## Sn<sub>2</sub>LiNaF<sub>6</sub> (R3)
HSE06 hybrid DFT results
volume: 16.4 Å³ per atom

## ordered AlP<sub>0.5</sub>As<sub>0.5</sub> (P-4m2), under 1 GPa
PET-MAD-S 1.6+D3(BJ) (machine-learned potential) results
volume: 21.1 Å³ per atom

## AlIn<sub>3</sub>P<sub>3</sub>Sb (Pmm2), biaxial ε<sub>∥</sub> = +3%, (100) plane
r2SCAN50 results
volume: 26.7 Å³ per atom

## Ti<sub>2</sub>HfN (Cmmm)
DFT-LDA results
volume: 14.1 Å³ per atom

## Ba2TlTaO6 (Fm-3m), +1.6% uniaxial strain along [001]
DFT (PBEsol) results
volume: 14.9 Å³ per atom

## Au<sub>2</sub>LiNaF<sub>8</sub> (C2/m)
HSE06 hybrid DFT results
volume: 14.8 Å³ per atom

## V2Fe (P-3m1), at 5 GPa
DFT (PBEsol) results
volume: 11.5 Å³ per atom

## Zn<sub>3</sub>Be<sub>2</sub>Se<sub>3</sub>TeS (Cm)
PET-OMat-S (machine-learned potential) results
volume: 21.3 Å³ per atom

## Ga<sub>2</sub>HfMg (P4/mmm)
DFT-LDA results
volume: 16.8 Å³ per atom

## Cu2GaAlSe4 (I-4)
DFT (PBEsol) results
volume: 21.4 Å³ per atom

## Ag2CdGeSe2Te2 (C2), -1% uniaxial strain along [010]
DFT (PBEsol) results
volume: 28.2 Å³ per atom

## Ag<sub>2</sub>Sb (Fm-3m)
DFT-LDA results
volume: 21.6 Å³ per atom